* tetragonal strontium hafnium titanium oxide (Sr₂HfTiO₆) (P4/mmm, no. 123), +4.5% (110) biaxial strain: DFT-PBEsol (remark: doubtful) strain energy E_s 55.06 meV/atom